Calculated properties

Formula & Symmetry & Method & E$_{form}$ [eV/atom] \\
\hline
Sr2NiCu & R3m & HSE & -0.04 \\